γ-MgH2 | TPSS | mean electron effective mass 0.54 m_e
Sr3MgNb2O9 (P-3m1), uniaxial strain ∥ [11-20]: +0.5% | PBE | lattice constant a 5.706 Å | lattice constant c 6.996 Å | density 5.177 g/cm³ | mean distance to the nearest neighbour 2.143 Å | shortest distance from Sr to its first shell of neighbours 2.825 Å | longest distance from Sr to its first shell of neighbours 2.899 Å; vs experiment: unstrained Sr3MgNb2O9 (hexagonal perovskite, P-3m1): a = 5.638, c = 6.92 Å (ceramic, 298 K), density = 5.378 g/cm³ (ceramic, X-ray density)